Calculated properties

Q: What does DFT-PBEsol give for a ferroelectric orthorhombic hafnium(IV) oxide(100) slab (7.8 Å film) (remark: doubtful: the cells may differ in a second way, such as a distortion that only some of them made, so their differences needn't come from the stated change)?
A: The E_surf is 1.54 J/m².

Task: estimate the revPBE result for an indium metal(0001) slab (P6₃/mmc) (19.4 Å film) (remark: doubtful: it includes the strain energy of another functional's geometry).
Answer: E_surf 0.27 J/m²
When In (I4/mmm) is measured, the mean surface energy is 0.6 J/m².

Task: estimate the DFT-PBEsol result for a PtAu(11-20) slab (P-6m2) (9.7 Å film).
Answer: E_surf 1.64 J/m²

Q: What does DFT-PBEsol give for an elemental ruthenium(10-10) slab (9.4 Å film) (remark: doubtful: it includes the strain energy of another functional's geometry)?
A: The E_surf is 3.56 J/m².

Task: estimate the DFT-PBE result for a HfSnO₄(100) slab (P-42₁m) (7.3 Å film).
Answer: E_surf 1.18 J/m²

Q: What does DFT-r2SCAN give for the (11-20) surface of AgIn (P-6m2) (8.1 Å film) (remark: doubtful: it includes the strain energy of another functional's geometry)?
A: The E_surf is 0.46 J/m².

Q: What does DFT-PBEsol give for a B11 TiAg(110) slab (P4/nmm) (6.1 Å film)?
A: The E_surf is 1.84 J/m².

Task: estimate the EAM (force field) result for the (110) surface of Fe2CoNi (Pmmm) (6.2 Å film).
Answer: E_surf 1.59 J/m²

Q: What does MEAM (force field) give for an alpha-TiPt(100) slab (6.9 Å film)?
A: The E_surf is 2.52 J/m².

Task: estimate the DFT-PBE result for a CdHgZn₂S₄(11-20) slab (P3m1) (3.9 Å film) (remark: doubtful: it includes the strain energy of another functional's geometry).
Answer: E_surf 0.28 J/m²

Q: What does DFT-PBE give for a WMo(100) slab (Cmmm) (6.3 Å film)?
A: The E_surf is 3.59 J/m².

Task: estimate the DFT-r2SCAN result for an YCo₂Ge₂(100) slab (I4/mmm) (3.9 Å film) (remark: doubtful: it includes the strain energy of another functional's geometry).
Answer: E_surf 1.81 J/m²

Task: estimate the DFT-PBEsol result for the (100) surface of CoCuAl2 (Pmn21) (8.3 Å film).
Answer: E_surf 1.57 J/m²

Task: estimate the DFT (LDA) result for a lutetium orthotantalate(010) slab (Pc) (5.0 Å film).
Answer: E_surf 0.98 J/m²

Task: estimate the WC result for the (110) surface of Ru2PtNi (P4mm) (7.6 Å film) (remark: doubtful: it includes the strain energy of another functional's geometry).
Answer: E_surf 2.84 J/m²

Q: What does DFT-r2SCAN give for the (010) surface of Mg5S3Se2 (Cm) (8.2 Å film) (remark: doubtful: it includes the strain energy of another functional's geometry)?
A: The E_surf is 0.61 J/m².

Task: estimate the PBEsol+D3 result for the (110) surface of LiBO2 (I-42d) (7.4 Å film) (remark: doubtful: it includes the strain energy of another functional's geometry).
Answer: E_surf 1.36 J/m²

Task: estimate the SevenNet-l3i5+D3(BJ) (machine-learned potential) result for a Mg₂HgZnSe₄(010) slab (Cm) (8.4 Å film).
Answer: E_surf 0.48 J/m²

Task: estimate the DFT-PBEsol result for the (010) surface of Hf2CN (Pmmn) (4.5 Å film).
Answer: E_surf 2.01 J/m²

Q: What does DFT-PBEsol give for a zinc monoxide(110) slab (F-43m) (11.3 Å film)?
A: The E_surf is 1.04 J/m².

Q: What does DFT-PBEsol give for a B19 MoIr(001) slab (Pmma) (9.7 Å film) (remark: doubtful: it includes the strain energy of another functional's geometry)?
A: The E_surf is 2.92 J/m².

Q: What does DFT-r2SCAN give for an In₂Al₂N₃P(010) slab (Cm) (3.5 Å film)?
A: The E_surf is 0.92 J/m².

Task: estimate the DFT-PBEsol result for the (010) surface of CoFe (Cmmm) (8.0 Å film).
Answer: E_surf 2.65 J/m²

Task: estimate the DFT (LDA) result for a Ti₃CN₂(10-10) slab (P-3m1) (10.4 Å film) (remark: doubtful: it includes the strain energy of another functional's geometry).
Answer: E_surf 3.73 J/m²